Computed values

An O atom (neighbours Zn at 1.92 Å (which has 4 O), In at 2.07 Å (5 O), In at 2.20 Å (6 O)) in melt-quenched amorphous InGaZnO4 (quench rate 270 K/ps) (sample 1, generated by quenching, no defect introduced, smeared by 1 eV, energy axis anchored to the peak position measured for ZnO) was studied in LAK with a full core hole on r²SCAN geometries (remark: such values missed their lab check; a learned potential made the glass), where its E_onset (O K-edge, σ = 0.25 Mb) equals 531.25 eV, its absorption-weighted mean photon energy ⟨E⟩ at the O K edge from 528 to 548 eV equals 538.34 eV, its O K-edge XANES peak energy (peak 1 of 2) equals 533.1 eV and its O K-edge absorption peak energy (2nd of 2 peaks) equals 537.7 eV.